Computed values

formula; space group; method; average plasma frequency ωp [eV]
Na4As3; Cmcm; r²SCAN+rVV10, from the Fermi surface; 1.89
CaAu2Si; Cmcm; r²SCAN, from the Fermi surface; 5.17
SnAsSe3; R3m, rhombohedral; r²SCAN+rVV10, from the Fermi surface; 3.06
Cs2BiHgI6; P21/c, monoclinic; r²SCAN+rVV10, from the Fermi surface; 2.27